- Σ21 (4-21)[11-2] symmetric tilt grain boundary in fcc Au: r2SCAN + Landauer transport (remark: this method missed its lab check) area-specific resistance 0.250 fΩ m², mean electron reflection probability 18.1 %, areal Landauer conductance 0.7244 ×10¹⁵ S/m²
- aqueous cleavage of the Si-O bond of Si(OCH3)2(CH2OC(O)(C(CH3)(=CH2)))-OCH3 by OH⁻, 3 further explicit waters, etchant at 1 mol/L, associative path: r2SCAN-D4/SMD//B3LYP-D4 (remark: this method missed its lab check; the change with temperature is unreliable) base-10 logarithm of the per-bond Eyring rate in s⁻¹ at 80 °C and an etchant concentration of 1 mol L⁻¹ 3.5
- hexagonal tantalum silicide TaSi2 [P6_222, #180], gallium on the tantalum sublattice at the (0001) stacking fault, with a shift of 1/6[2-1-10]: PBEsol on r2SCAN geometries (remark: not checked against measurements; a lower structure may be missing) ΔE_seg (site adjacent to the fault plane, nearest position, negative = segregation favored) -0.028 eV, segregation energy at the lowest-energy site near the fault (negative = bound) -0.190 eV
- diamond cubic Si [Fd-3m, #227], substitutional nickel (Ni_Si), in its lowest form at each charge: HSE06 (remark: the spin is unsure) lowest eigenvalue of the elastic dipole tensor in charge state -1, with the Fermi level at the VBM (positive for lattice expansion) -11.5 eV, intermediate principal component of the defect elastic dipole in charge state -1, Fermi energy at the valence-band maximum, positive for a defect that expands the host -4.9 eV, largest elastic dipole eigenvalue at charge -1, Fermi energy at the valence-band maximum (positive if the lattice expands) 2.9 eV
- NH3 adsorbed on the bare (0001) facet of Ti, coverage 0.84 per nm², intact: RPBE (remark: the slab's magnetism is unchecked) shortest N_ads–Ti_surf bond distance 2.26 Å
- gas-phase dissociative ionization e⁻ + RuCp2 → RuCp + Cp⁺ + 2 e⁻: PBE0-D3(BJ)//ωB97X-D3(BJ) (remark: not checked against measurements) minimum energy thermochemically required for the reaction at 0 K 14.10 eV
- gaseous Zn(SiMe3)2: PBE0-D3(BJ) molecular dipole moment 0.00 D, HOMO eigenvalue -5.70 eV, theoretical ε_LUMO − ε_HOMO 4.65 eV, E_ZPE 583.2 kJ/mol, S°(298 K) 553 J/(mol K), harmonic frequency of the mode with the highest IR intensity 852 1/cm
- tetragonal lutetium boride LuB4 [P4/mbm, #127], r2SCAN structure: HSE06 + Boltzmann transport with a constant relaxation time (remark: the same calculation in r2SCAN missed its lab check on Hall coefficients for a constant mean free path; so anisotropic that a polycrystal's value can lie far from the mean) ordinary RH at 295 K (H ∥ a, low-field limit, negative if electron-like) -4.67 ×10⁻¹⁰ m³/C, ordinary Hall coefficient R0 in the low-field limit (T = 295 K, H ∥ c, negative for electrons) -13.7 ×10⁻¹⁰ m³/C, directional mean of the ordinary Hall coefficient for ωcτ ≪ 1 at 295 K (RH < 0 for electrons) -7.68 ×10⁻¹⁰ m³/C